## Co$_{6}$Ni$_{6}$H$_{5}$ (P$\bar{3}$m1, No. 164)
DFT (r2SCAN) results
enthalpy of formation: 0.01 eV per atom

## Y2Mg2O5 (P-3m1)
DFT (r2SCAN) results
enthalpy of formation: -3.40 eV per atom

## Mo$_{3}$GeSi$_{5}$ (P$\bar{4}$m2, No. 115)
DFT (r2SCAN) results
enthalpy of formation: -0.39 eV per atom

## CuAuCrO$_{5}$ (Cmmm, No. 65)
r2SCAN+U results
enthalpy of formation: -0.92 eV per atom

## SrVO$_{3}$F (P2$_{1}$/c, No. 14)
DFT (r2SCAN) results
enthalpy of formation: -3.09 eV per atom

## InAlSe2S (Cc)
r2SCAN+rVV10 results
enthalpy of formation: -0.88 eV per atom

## NbGaCoO6 (P321, no. 150)
r2SCAN+U results
enthalpy of formation: -1.97 eV per atom

## NaAgSiF$_{6}$ (Immm, No. 71)
DFT (r2SCAN) results
enthalpy of formation: -2.79 eV per atom